Calculations on Al5N2P2Sb (R3m) with DFT-r2SCAN yield an energy of formation of -0.5 eV/atom. With SCAN, we obtain for LiSrHfNbO6 (F-43m) an energy of formation of -3.2 eV/atom. Calculations on La4N4PdZn (Cmmm) with SevenNet-0 (machine-learned potential) yield an energy of formation of -1.1 eV/atom. With PET-OMat-S (machine-learned potential), we obtain for C4V2WZr (C2/m) an energy of formation of -0.4 eV/atom. With DFT-r2SCAN, we obtain for Sb4Te3 (R-3m) an energy of formation of -0.1 eV/atom. With r²SCAN-L, we obtain for Nb2SnTe6 (C2/m) (remark: doubtful: it includes the strain energy of another functional's geometry) an energy of formation of -0.4 eV/atom. With RPA@r²SCAN, we obtain for SnSe (F-43m) (remark: doubtful: it includes the strain energy of another functional's geometry) an energy of formation of 0.0 eV/atom. Experiment gives SnSe (Pnma) a formation enthalpy of -88.7 kJ/mol (298.15 K). With MACE-MPA-0 (machine-learned potential), we obtain for Cl6Cs2KV (Fm-3m) an energy of formation of -1.8 eV/atom. With WC, we obtain for FeCo2Zn (Fm-3m) (remark: doubtful: it includes the strain energy of another functional's geometry) an energy of formation of 0.0 eV/atom. Calculations on OSeSn (P3m1) with r²SCAN+D3(BJ) yield an energy of formation of -0.9 eV/atom. With SCAN+rVV10, we obtain for SnBi4S7 (P-3m1) an energy of formation of -0.4 eV/atom. With BEEF-vdW, we obtain for Au2Ga2Pd3 (C2/m) an energy of formation of -0.4 eV/atom.